First-principles data

PBEsol predicts that an V self-adatom on V(110) (remark: functionals disagree on its spin) has a nearest V neighbor distance at the minimum-energy binding site of 2.25 Å, a had at the global-minimum site (zero at the clean surface's outermost atom) of 1.64 Å, a Bader partial charge at the energetically preferred site of 0.00 e and an adatom local spin magnetic moment, magnitude, by Hirshfeld analysis at the energetically most favourable site of 1.46 Bohr magnetons.